Computed values

[PBE+D3] AlBNSb (P-6m2): average volume per atom = 19.5 Å3/atom
[revPBE] rhombohedral ordered Mg₀.₅Zn₀.₅O (R3̄m), (0001) biaxial strain, ε = -1.6%: average volume per atom = 9.9 Å3/atom
[PET-MAD-S 1.6+D3(BJ) (machine-learned potential)] orthorhombic Cd₃HgS₂Se₂ (Pmm2): average volume per atom = 26.8 Å3/atom
[SevenNet-0 (machine-learned potential)] rhombohedral ordered Cd₀.₇₅Hg₀.₂₅Te (R3m): average volume per atom = 36.6 Å3/atom